Computed values

MoO2Cl2* → MoO2Cl* + Cl* on Mo(110) precovered with 3.6 C2H5/nm², A = 1.12 nm²
functional: harmonic transition-state theory on r2SCAN+rVV10//rev-vdW-DF2
remark: the same calculation in rev-vdW-DF2 missed its lab check on clean surfaces' barriers; it may split as it lands; no saddle, and the path may rise further; may be too fast, as any rise to the separated fragments isn't counted
log10 of the forward rate coefficient in s⁻¹ at 200 °C: 11.1
log10 of the forward rate coefficient in s⁻¹ at 300 °C: 11.4
log10 of the forward rate coefficient in s⁻¹ at 400 °C: 11.7